First-principles data

RPBE predicts that monoclinic NbTaAl₂O₈ [No. 8] (remark: doubtful: it includes the strain energy of another functional's geometry) has an enthalpy of mixing ΔH_mix from the C2/m end members AlTaO₄ and AlNbO₄ of 0.150 meV per atom.